DFT results

According to PBEsol, Ti substituting for Si at the tetragonal WSi<sub>2</sub>(110)/N-terminated TiN(111) coincidence interface (0.71 nm² of interface per solute atom, surface cell ratio 4:9, relative rotation 0.2°, residual TiN strain 1.2% / 0.4%) (remark: the same calculation in r2SCAN missed its lab check; an idealized interface, with no sites tried inside the TiN; the fracture surfaces are metastable) has a Rice-Wang ΔW<sub>sep</sub> per solute, solute retained on the cleaved WSi<sub>2</sub> surface (< 0 embrittling) of 0.20 eV. At the PW6B95-D3(BJ)//ωB97X-D3(BJ) level, the entrance-channel complex of the gas-phase PtF<sub>6</sub> + TiCl<sub>4</sub> → PtClF<sub>5</sub> + TiCl<sub>3</sub>F exchange reaction (S = 1) (remark: not checked against measurements; strong spin-orbit coupling is left out) shows a H<sub>rel</sub> (298 K, separated reactants as zero) of -155.0 kJ mol⁻¹.